Simulation summary

Calculations on Rb2MoF6 (P-3m1) (on the lattice of Cs2MoF6) with r2SCAN yield a mean NN distance of 2.230 angstrom and an average of the 12 shortest interatomic distances from the Rb site of 3.173 angstrom.

With r2SCAN, we obtain for K2TcF6 (P-3m1) (on the lattice of Ag2TcF6) a mean NN distance of 2.076 angstrom and an average of the 12 shortest interatomic distances from the K site of 2.730 angstrom.

With PBEsol, we obtain for intermetallic Co3Pd4Ni (No. 25) (uniaxial strain ∥ [010]: +1%, transverse dimensions constant) a mean NN distance of 2.566 angstrom, a min. Pd–1NN distance of 2.558 angstrom and a longest Pd–X distance (X = first-shell neighbor) of 2.689 angstrom.

Calculations on cesium sodium zinc fluoride (Cs2NaZnF6) (No. 225) (+1% equibiaxial strain in (111), other strain components zero) with r2SCAN yield a mean NN distance of 2.239 angstrom, a min. F–1NN distance of 1.971 angstrom and a longest F–X distance (X = first-shell neighbor) of 1.971 angstrom.